Within MACE-MPA-0 (machine-learned potential), MoCoAl10 [R-3] (-0.5% uniaxial strain along [1-100]) is found to have an energy relative to the unstrained cell of 0.148 meV/atom and a uniaxial stress, positive in tension of -0.649 GPa. Pb2SSe [R-3m] (+4.5% shear strain between [1-100] and [0001]) was studied in RPBE, where its energy relative to the unstrained cell equals 7.612 meV/atom and its shear stress equals 1.839 GPa. Sc2PbS4 [Pnma] (+3% uniaxial strain along [001]) was studied in PBE, where its energy relative to the unstrained cell equals 5.100 meV/atom and its uniaxial stress, positive in tension equals 2.552 GPa. Within GFN1-xTB (tight binding), rutile (titanium(IV) oxide) ((100) plane strained biaxially by -3%) is found to have an energy relative to the unstrained cell of 13.16 meV/atom and a mean in-plane stress, positive in tension of -7.636 GPa. Within revPBE, NbSF2 [No. 123] ((001) plane strained biaxially by -1.5%) (remark: doubtful) is found to have an energy relative to the unstrained cell of 7.577 meV/atom. BiVO4 [P4/nbm] (+2.4% uniaxial strain along [100], other dimensions held) was studied in MACE-MPA-0 (machine-learned potential), where its energy relative to the unstrained cell equals 3.163 meV/atom and its uniaxial stress, positive in tension equals 3.087 GPa. GeSc2Se2Te2 [No. 44] (uniaxial strain ε = -3% along [001]) was studied in PBE, where its energy relative to the unstrained cell equals 8.211 meV/atom and its uniaxial stress, positive in tension equals -3.510 GPa. Within PET-OMAD-S (machine-learned potential), In2Al5 [C2/m] (+1% biaxial strain in the (100) plane) is found to have an energy relative to the unstrained cell of 0.786 meV/atom and a mean in-plane stress, positive in tension of 0.632 GPa. Bi2RuFeO6 [R3] (-4.5% biaxial strain in the (0001) plane) was studied in SevenNet-l3i5 (machine-learned potential), where its energy relative to the unstrained cell equals 31.60 meV/atom and its mean in-plane stress, positive in tension equals -8.835 GPa. Within SevenNet-0 (machine-learned potential), FeB-type titanium monosilicide (uniaxial strain ε = -1.2% along [010]) is found to have an energy relative to the unstrained cell of 0.671 meV/atom and a uniaxial stress, positive in tension of -1.192 GPa. AlNi2As [No. 31] ((001) plane strained biaxially by +1.6%) was studied in PET-OMAD-S (machine-learned potential), where its energy relative to the unstrained cell equals 3.052 meV/atom and its mean in-plane stress, positive in tension equals 2.272 GPa. GaAgK2Cl6 [No. 225] (-1.5% equibiaxial strain in (111), other strain components zero) was studied in PBEsol, where its energy relative to the unstrained cell equals 4.190 meV/atom and its mean in-plane stress, positive in tension equals -1.318 GPa. Within LDA, Pb6SeS5 [C2/m] (+1.5% biaxial strain in the (010) plane) is found to have an energy relative to the unstrained cell of 3.528 meV/atom and a mean in-plane stress, positive in tension of 1.588 GPa. Within WC, Zn4S3Se [P3m1] (+1.5% biaxial strain in the (0001) plane) is found to have an energy relative to the unstrained cell of 3.585 meV/atom and a mean in-plane stress, positive in tension of 2.169 GPa. Within r²SCAN+D3(BJ)-ATM, Al2BiLaO6 [No. 155] (+2% equibiaxial strain in (0001), other strain components zero) is found to have an energy relative to the unstrained cell of 13.17 meV/atom and a mean in-plane stress, positive in tension of 9.391 GPa. Within rigid-ion Morse (force field), GeSiO4 [No. 14] (uniaxial strain ε = -1.5% along [001]) is found to have an energy relative to the unstrained cell of 2.489 meV/atom and a uniaxial stress, positive in tension of -5.951 GPa.